DFT results

[r²SCAN] AlNbO4 [I41md]: longitudinal speed of sound in a polycrystal = 8.887 km/s, transverse speed of sound in a polycrystal = 4.935 km/s, elastic Debye temperature = 752.1 K